Ba3La2Sb4 (barium lanthanum antimonide) (space group P6_3/mcm) by r²SCAN (remark: the magnetic order is undecided) => largest atomic moment 0.24 μB, magnetisation 0.02 T, size of the spin polarisation at Fermi level 8 %, lead of parallel spins over the best other order 3 meV per magnetic atom